TiSnTe4 (P3m1) was studied in rVV10, where its enthalpy of formation equals -0.3 eV atom⁻¹. Cd2SeTe (P3m1) (+0.8% biaxial strain in the (0001) plane) was studied in PBE+D3, where its energy difference ΔE with respect to the unstrained lattice equals 0.868 meV per atom and its ⟨σ_∥⟩ (tension positive) equals 0.541 GPa. 6H-silicon carbide (P63mc, #186) (-1.6% biaxial strain in the (0001) plane) was studied in DFT-PBEsol, where its conduction-band effective mass equals 0.64 m_0. In experiments on unstrained SiC (6H, P63mc), the electron mass is 0.61 m_e. CdSnCu2O4 (C2, #5) was studied in PBE+D3(BJ), where its cell parameter a equals 7.835 Å, its unit cell dimension b equals 7.961 Å, its lattice parameter c equals 7.837 Å, its crystal density equals 5.737 g/cm³, its nearest-neighbor distance averaged over all atoms equals 2.010 Å and its angle β between the conventional lattice vectors a and c equals 90.19 degrees. K3TaSb2O9 (P-3m1, #164) was studied in DFT-PBE, where its enthalpy of formation equals -1.9 eV atom⁻¹. Within MACE-MPA-0 (machine-learned potential), ordered Hg0.8Zn0.2S (R3m, #160) (-0.8% biaxial strain in the (10-10) plane) is found to have a cell volume per atom of 26 A^3/atom. Within DFT-PBE, Y2BiSbO7 (Imma, #74) (remark: doubtful) is found to have a hole effective mass (harmonic mean over directions) of 1.807 m_0. Sn3HfO8 (P2, #3) was studied in DFT-PBEsol, where its softest optical mode frequency at q = 0 (negative if unstable) equals 119.9 cm⁻¹, its mean high-frequency relative permittivity equals 4.629 and its isotropically averaged refractive index n(λ → ∞) equals 2.151. HfGe3O8 (C2/m, #12) was studied in DFT-PBE, where its crystal density equals 6.887 g/cm³, its nearest-neighbor distance averaged over all atoms equals 1.935 Å, its cell parameter a equals 9.110 Å, its unit cell dimension b equals 6.045 Å, its lattice parameter c equals 4.593 Å and its angle β between the conventional lattice vectors a and c equals 91.03 degrees. Ga6Se5S (Cm, #8) was studied in PBE+D3(BJ), where its crystal density equals 4.843 g/cm³, its nearest-neighbor distance averaged over all atoms equals 2.443 Å, its cell parameter a equals 15.98 Å, its unit cell dimension b equals 3.756 Å, its lattice parameter c equals 11.74 Å and its angle β between the conventional lattice vectors a and c equals 124.7 degrees. FeV2O6 (C2/m, #12) was studied in DFT-PBEsol, where its magnetic moment per atom equals 0.4 μB per atom. Mn3Co3GaGe (P4mm) was studied in DFT-PBE, where its density of electronic states g(E) within roughly 0.2 eV on either side of the Fermi level equals 0.817 states/eV per atom, its degree of spin polarisation around E_F equals 7.00 % and its maximum spin magnetic moment on a single atom equals 2.208 μB. Within HSE06@PBE, K2SnSe3 (P-1, #2) is found to have a theoretical lowest direct band-gap energy E_dir of 2.487 eV. perovskite cesium calcium fluoride was studied in PET-OMat-S (machine-learned potential), where its speed of sound (longitudinal, polycrystalline) equals 4.576 km s⁻¹, its polycrystalline shear wave velocity equals 2.610 km s⁻¹ and its elastic Debye temperature θ_D equals 322.3 K. ScAl2P3 (P-6m2, #187) was studied in PET-OMAD-S (machine-learned potential), where its cell volume per atom equals 17 A^3/atom. Within GFN1-xTB (tight binding), ordered GaP0.5As0.25Sb0.25 (P-42m, #111) is found to have a softest optical mode frequency at q = 0 (negative if unstable) of 59.04 cm⁻¹.